First-principles data

Task: estimate the HSE06 hybrid DFT result for ZrYN2 (P4/mmm).
Answer: near-Fermi-level density of states (DOS, window half-width ≈ 0.2 eV) 0.185 states/eV per atom and mean magnitude of the group velocity on the Fermi surface 10.34 10⁵ m/s

Task: estimate the DFT-LDA result for FeRuLaP2 (I-4m2).
Answer: near-Fermi-level density of states (DOS, window half-width ≈ 0.2 eV) 0.671 states/eV per atom

Q: What does DFT (PBEsol) give for the (11-20) Y2SrS3 surface (P-3m1) (thickness t = 4.0 Å)?
A: The near-Fermi-level density of states (DOS, window half-width ≈ 0.2 eV) is 0.565 states/eV per atom.

Q: What does optB88-vdW give for the (11-20) TiHfN2 surface (R-3m) (thickness t = 9.3 Å)?
A: The near-Fermi-level density of states (DOS, window half-width ≈ 0.2 eV) is 0.467 states/eV per atom.

Q: What does r2SCAN meta-GGA give for the (100) surface of Cr4Ga (I4/m) (9.5 Å film) (remark: doubtful)?
A: The near-Fermi-level density of states (DOS, window half-width ≈ 0.2 eV) is 0.485 states/eV per atom, the spin polarisation near the Fermi level is -23.42 % and the maximum local spin moment is 3.543 Bohr magnetons.

Q: What does r2SCAN+D3(BJ)-ATM give for the (100) Ir2YP2 surface (P4/nmm) (thickness t = 6.1 Å)?
A: The near-Fermi-level density of states (DOS, window half-width ≈ 0.2 eV) is 0.489 states/eV per atom.

Q: What does HSE06 hybrid DFT give for the (100) CoVGe surface (Pnma) (thickness t = 8.9 Å)?
A: The near-Fermi-level density of states (DOS, window half-width ≈ 0.2 eV) is 0.344 states/eV per atom.

Task: estimate the r2SCAN+SOC result for the (100) Cu2YbSi2 surface (I4/mmm) (thickness t = 3.9 Å) (remark: doubtful).
Answer: near-Fermi-level density of states (DOS, window half-width ≈ 0.2 eV) 2.264 states/eV per atom

Task: estimate the r2SCAN meta-GGA result for Cu2NiPd3 (P4/mmm).
Answer: near-Fermi-level density of states (DOS, window half-width ≈ 0.2 eV) 0.572 states/eV per atom, spin polarisation near the Fermi level -61.63 % and maximum local spin moment 1.038 Bohr magnetons

Task: estimate the WC result for the (11-20) MgB surface (R-3m) (thickness t = 6.2 Å) (remark: doubtful).
Answer: near-Fermi-level density of states (DOS, window half-width ≈ 0.2 eV) 0.340 states/eV per atom

Q: What does BLYP give for the (110) Au2PtMg3 surface (P4/mmm) (thickness t = 11.2 Å) (remark: doubtful)?
A: The near-Fermi-level density of states (DOS, window half-width ≈ 0.2 eV) is 0.349 states/eV per atom.

Q: What does optB88-vdW give for NbZr2CN2 (P-3m1)?
A: The near-Fermi-level density of states (DOS, window half-width ≈ 0.2 eV) is 0.316 states/eV per atom.